{"compound": "In-on-Hf substitutional defect near the amorphous HfO2/amorphous InGa3Zn2O8 heterointerface", "system": "located 1.4 Å from interface 2 within amorphous HfO2, 6 O nearest neighbours, E_F at VBM(a-InGa3Zn2O8), μ referenced to tetragonal In, hcp Hf", "method": "HISS", "remark": "one site in one model; a hybrid's energy for a metal is a doubtful reference; not checked against measurements", "formation energy of the defect with charge q = 0 [eV]": 8.19, "formation energy of the defect with charge q = -1 [eV]": 9.58}
{"compound": "amorphous mixed oxide of indium, gallium and zinc in the atomic proportions 2:1:3", "system": "O atom (bonded to 3 Zn; 4.00 Å from the defect) at an O vacancy with two H 3.6 and 3.9 Å away (charge +2; as one H on metal and a hydroxyl; the missing O was bonded to 1 In and 3 Zn; the metals nearest to the vacant site are Zn at 1.7 Å, Zn at 2.2 Å, Zn at 2.2 Å, In at 2.5 Å and Zn at 3.0 Å)", "method": "LAK on r²SCAN geometries", "remark": "such values missed their lab check; a learned potential made the glass", "¹⁷O QCC (C_Q) [MHz]": -1.97}
{"compound": "loss of one Cl atom from adsorbed AlCl3 to the Rh(100) surface, leaving AlCl2* and Cl*", "method": "harmonic transition-state theory on r²SCAN+rVV10//rev-vdW-DF2", "remark": "the same calculation in rev-vdW-DF2 missed its lab check on barriers; it probably has a faster way to split", "200 °C forward rate constant, log10(k/s⁻¹)": 11.7, "300 °C forward rate constant, log10(k/s⁻¹)": 11.9, "400 °C forward rate constant, log10(k/s⁻¹)": 12.1, "log10(k_rev/s⁻¹) at 300 °C, per site at unit coverages": 7.0, "log10 γ at 300 °C, γ = reaction probability per gas-surface collision": 0.0}
{"compound": "slab model of the orthorhombic Pca21 Hf0.5Zr0.5O2 (111) surface (free-standing, 5 cation layers)", "system": "polar axis c, Hf and Zr in alternate planes, with 1 × (O replaced by N on the positive face and H⁺ added on the negative face) per 45 Å² cell", "method": "one-shot HSE06 on r²SCAN+rVV10 orbitals and geometries", "remark": "not checked against measurements; sensitive to the arrangement of H", "Δ(E_vac − E_VBM) relative to the bare film (bulk VBM, mean of the two faces) [eV]": -0.66}